- Pnma NiSi(001) on R-3 ZnPtF6(01-12): r2SCAN+rVV10 with HSE06 band edges (remark: this method failed a lab check: a barrier's change between two metals on one substrate) electron barrier height 1.15 eV, hole barrier height 3.12 eV
- antiperovskite Ti₃AlC(110) deposited on trigonal SiO₂(011̄1): r2SCAN+rVV10 with HSE06 band edges (remark: this method failed a lab check: a barrier's change between two metals on one substrate) electron barrier height 2.45 eV, hole barrier height 5.42 eV
- V₄As₃/CdS(101̄0) metal-semiconductor junction: r2SCAN with HSE06 band edges (remark: this method failed its lab check) electron barrier height 0.16 eV, hole barrier height 2.00 eV
- AuCu3-type TmIn₃(100) deposited on tetragonal NbO₂(101): r2SCAN+rVV10 with HSE06 band edges (remark: this method failed a lab check: a barrier's change between two metals on one substrate; 4f levels left out) electron barrier height 0.37 eV, hole barrier height 1.15 eV
- Bi/AlGaAs₂(110) metal-semiconductor junction: r2SCAN with HSE06 band edges (remark: this method failed a lab check: a barrier's change between two contacts on one III–V crystal; this method failed a lab check: a barrier's change between two nitrides or other such compounds on Si or Ge) electron barrier height 0.99 eV, hole barrier height 0.75 eV
- Pt2Ge on 3C-SiC(110): r2SCAN with HSE06 band edges (remark: this method failed its lab check) electron barrier height 0.58 eV, hole barrier height 1.65 eV
- P-6m2 WN(10-10) on Cmcm Sr2Ta2O7(010): r2SCAN+rVV10 with HSE06 band edges (remark: this method failed a lab check: a barrier's change between two metals on one substrate) electron barrier height 0.46 eV, hole barrier height 3.90 eV
- interface between Bi(0001) and LiAlO₂(100): r2SCAN+rVV10 with HSE06 band edges electron barrier height 2.84 eV
- η′-Cu₆Sn₅(001) deposited on cubic AlP(100): r2SCAN+rVV10 with HSE06 band edges (remark: this method failed a lab check: a barrier's change between two metals on one substrate) electron barrier height 0.94 eV, hole barrier height 1.32 eV
- cubic ZrRu(110) deposited on tetragonal AlGaAs₂(112) [zincblende (110)]: r2SCAN+rVV10 with HSE06 band edges (remark: this method failed a lab check: a barrier's change between two metals on one substrate) electron barrier height 0.71 eV, hole barrier height 1.04 eV
- ZrZn₂/4H-SiC(0001̄) metal-semiconductor junction: r2SCAN with HSE06 band edges (remark: this method failed its lab check) electron barrier height 2.46 eV, hole barrier height 0.68 eV
- I4/mcm Nb5Si3(101) on C2/c Nb2O5(100): r2SCAN+rVV10 with HSE06 band edges (remark: this method failed a lab check: a barrier's change between two metals on one substrate) electron barrier height 0.22 eV, hole barrier height 3.89 eV